Simulation summary

At the PBEsol level, Mo1 Nb3 Ta2 (No. 164) shows a formation enthalpy of 0.0 eV/atom.
At the PBE level, a Bi(Pt) center in O4 Pt1 Rh1 (No. 65) (1/4 substitution) shows a lattice parameter a of 6.544 Å, a b of 6.544 Å, a unit-cell parameter c of 3.200 Å, a ⟨d_NN⟩ (dopant site, 6-fold coordination) of 2.147 Å and a per-atom volume change ΔV/V_0 of 4.343 %.
According to PBEsol, NiSbS (P213) has a lattice parameter a of 5.857 Å. As measured, NiSbS (P213) has a = 5.9 Å (pyrite-like).
According to LDA, Ag3 Au1 Cu1 Ni3 Sn4 (No. 10) (remark: doubtful: it includes the strain energy of another functional's geometry) has an energy relative to the composition-weighted average of Ni3Au2Ag3Sn4 and Ni3Cu2Ag3Sn4 in their P2/m forms of 11.99 meV per atom.